Task: estimate the r2SCAN+D3(BJ) result for TiPt3S3Te5 in Cm.
Answer: mean interatomic distance between tellurium and its 3 nearest neighbouring atoms 2.720 Å

Q: What does r2SCAN+D3(BJ) give for HfZrTaTe2Se4 in Cm?
A: The mean interatomic distance between tellurium and its 3 nearest neighbouring atoms is 2.855 Å and the mean interatomic distance between selenium and its 3 nearest neighbouring atoms is 2.651 Å.